Simulation summary

Formula	Space group	Method	Mean distance from the Ga site to its 11 nearest neighbours [Å]
GaPb	C2/m, no. 12	DFT (PBEsol)	3.175